Simulation summary

We ran r²SCAN on O on N's site with added H near the interface of Si3N4 on the polar faces of GaN (1.4 Å into the GaN from interface 1, the Ga face, (0001), of GaN against Si3N4) (remark: one site in one model; one charge is only metastable; includes a wider rearrangement of the stack; its depth differs with its charge; the same calculation in HSE06 missed its lab check) and found that its Fermi level position above the GaN VBM where the stable charge state changes between +2 and +1 is 3.99 eV.

We ran r2SCAN+rVV10 on one Co atom adsorbed on two Ru monolayers grown pseudomorphically on Rh(111) (remark: not checked against measurements; the slab's magnetism may be an artefact; the added element's arrangement is assumed) and found that its Ed (hopping, easiest direction) is 0.202 eV.

When Zn(Me-amd)(C2H5) dissociation on Ni(111) (Zn(Me-amd)(C2H5)* → Zn(C2H5)* + Me-amd*) (Me-amd: N,N'-dimethylacetamidinate) is calculated with harmonic transition-state theory on rev-vdW-DF2 (remark: this method missed its lab check on barriers; no saddle was found on the path), the log10 of the site-normalized backward rate constant in s⁻¹ at unit coverages, 300 °C is 9.1 and the log10 of the reactive sticking coefficient at 300 °C is 0.0.

When a nearest-neighbor Si_{Hf}–Si_{Hf} pair in HfSiO4 (I4_1/amd, tetragonal) (charge +3, C1 symmetry, local vibrational mode: the highest of 4 found about its light atoms, in a phonon gap) is calculated with HSE06 at r2SCAN's lattice (remark: its lab check passed, but had no case like this; further local modes may be missing), the ν_harm is 768 cm⁻¹.

We ran ωB97M-V//ωB97X-D3(BJ) on the gas-phase dissociation SbCl2(OSiMe3) → SbCl2 + OSiMe3 (remark: not checked against measurements) and found that its BDE at 0 K is 3.83 eV.

We ran LAK ΔSCF on r2SCAN geometries on the nearest metal to an H on metal at an O vacancy holding one H (charge +1) in amorphous phase of In-Ga-Zn-O with 1:4:1 cation stoichiometry (remark: not checked against measurements; a learned potential made the glass; without the cell's charged background, about 0.2 eV higher per unit of positive charge) and found that its ΔEB(Ga 2p) relative to the Ga average in the defect-free film (mean of 21 sites where the atom is Ga) is 0.14 eV, its Ga 2p BE shift vs. the defect-free film's Ga mean (lowest of 21 Ga sites) is -0.46 eV, its maximum ΔEB(Ga 2p) over 21 Ga-occupied sites, referenced to the mean for Ga in the defect-free film is 0.67 eV, its average Ga 2p BE shift for the 14 sites with 3 O and 1 H nearest neighbors (vs. the Ga mean in the defect-free film) is 0.22 eV and its average Ga 2p BE shift for the 7 sites with 4 O and 1 H nearest neighbors (vs. the Ga mean in the defect-free film) is -0.01 eV.

When a nearest-neighbor Be_{Ga}–F_{i} pair in wurtzite GaN (P6_3mc, hexagonal) (charge -1, spin 1/2, about Cs symmetry, nucleus: N with 3 Ga at 1.87 to 1.92 Å and 1 F at 2.05 Å, with the most spin) is calculated with HSE06, the p-orbital spin population in the atom's PAW sphere is 0.531 electrons.

We ran r²SCAN on C substituting for Si at the (111) twin boundary in MnP-type NiSi (2.63 solute atoms per nm²) and found that its smallest distance between an carbon atom and any silicon atom is 1.88 Å, its smallest distance between an carbon atom and any nickel atom is 2.01 Å, its Bader charge on the carbon solute is -1.38 e and its expansion normal to the boundary relative to the clean boundary is -0.22 Å.

We ran HSE06 on Cu-on-Ga substitutional defect near the amorphous Al2O3/amorphous InGa3Zn2O8 heterointerface (0.4 Å into the amorphous InGa3Zn2O8 from interface 1, at a site bonded to 4 O) (remark: one site in one model; includes a wider rearrangement of the stack) and found that its spacing of the (q/q−1) and (q+1/q) charge transition levels, U_eff = ε(q/q−1) − ε(q+1/q), at q = 0 is 0.50 eV.

We ran r²SCAN on an additional iridium atom in the amorphous La2Si2O7 matrix (charge +1, mean over cells' lowest sites) (remark: a learned potential made the glass) and found that its QTAIM charge of Ir is 0.47 e and its net spin moment is 0.0 μB.

We ran CCSD(T)//ωB97X-D3(BJ) on the homogeneous gas-phase protolytic reaction between TaH2(CH3O)3 and H2 producing TaH3(CH3O)2 and CH3OH (remark: the same calculation in ωB97M-V missed its lab check on transition metals' reaction enthalpies) and found that its enthalpy of reaction at 298 K is 135.5 kJ mol⁻¹.

We ran transition-state theory on r2SCAN+rVV10 on the etch step (*Ge)(*GeH)2GeCl + HCl(g) → (*GeH)2GeCl2 + *GeH (HCl breaking the Ge-Ge back bond) on slab of Ge(110) whose top-layer atoms are each capped with one H (1.36 nm² cell) (remark: this method missed its lab check on barriers) and found that its log₁₀[r(1 Torr, 25 °C)/s⁻¹] for reaction from the gas phase (r per free site) is -25.4, its log₁₀[r(1 Torr, 250 °C)/s⁻¹] for reaction from the gas phase (r per free site) is -12.9, its log₁₀[r(1 Torr, 600 °C)/s⁻¹] for reaction from the gas phase (r per free site) is -6.2, its log₁₀ of the surface reaction rate constant k (s⁻¹) from the adsorbed state at 25 °C is -19.9 and its log₁₀ of the surface reaction rate constant k (s⁻¹) from the adsorbed state at 250 °C is -6.1.